First-principles data

At the optB86b-vdW level, AuK₄O (space group Cmcm, orthorhombic) shows a magnetic moment of 0.00 Bohr magnetons per atom. At the r²SCAN level, Li2PdAg2 (space group R-3m) shows an E_form of -0.22 eV/atom. According to HSE, TlLaSe2 (space group R-3m) has a theoretical Eg (direct) of 2.68 eV and a theoretical energy gap including spin-orbit interaction of 2.06 eV. At the r2SCAN0 level, Ba₂O₁₂Rb₃ReSiW (space group P1̄, triclinic) shows an optical dielectric constant of 2.46, a lowest Γ-point optical vibrational wavenumber of 28 cm-1 and a highest zone-centre vibrational frequency including the LO shift of 1057 cm-1. At the r²SCAN level, B₄C₂Ni₄ScZr (space group P4/mmm, tetragonal) shows a G of 80 GPa and an elastic modulus (E) of 215 GPa. According to rev-vdW-DF2, AgCl₂ (space group I4₁/amd, tetragonal) has a volumetric mass density of 4.17 g/cm3, an energy relative to competing phases of 29 meV per atom and a Fermi-level density of states of 1.01 per eV per atom. At the PBEsol, with HSE06's band energies level, 3R-MoSe₂ (space group R3m, rhombohedral) (carriers: electrons) (remark: not converged) shows a best-axis electron mobility from a full-matrix-element calculation of 290 cm²/Vs, an electron mobility perpendicular to the c axis in a tetragonal, trigonal or hexagonal crystal of 220 cm²/Vs, a c-axis electron mobility (tetragonal, trigonal or hexagonal) of 290 cm²/Vs, a density-of-states-mass-weighted electron mobility of 400 cm²/Vs and a momentum relaxation time τm of electrons of 87 fs. According to r²SCAN, CuLiSb (space group F4̄3m, cubic) has an atomic volume of 18.1 Å3/atom. According to r2SCAN+U, CsNO₂₆SbTaW₆ (space group R3, rhombohedral) has a volumetric mass density of 5.93 g/cm3 and an energy relative to competing phases of 39 meV per atom. According to r2SCAN+U, Cr₃O₆Ti (space group P1, triclinic) has a theoretical Eg (direct) of 1.13 eV. At the r²SCAN level, a (041)-oriented surface of Al₂As₅CuSi₂ (space group C2, monoclinic) (remark: may be polar) shows a surface energy γ of 0.87 J m-2. At the r²SCAN level, TiNb2 (space group P-3m1) (spin-orbit: if heavy) shows an α²F-weighted log-average phonon energy from r2SCAN, including any correction for SOC of 14.7 meV, a clean-limit λL (r2SCAN, SOC-corrected where applicable) of 58 nm, a r2SCAN superconducting coherence length in the clean limit, including any spin-orbit correction of 10 nm, a relative width of the superconducting gap distribution on the Fermi surface in r2SCAN, with any spin-orbit coupling correction of 17 % and a r2SCAN λ⟨ω²⟩ with spin-orbit correction where applied of 408 meV².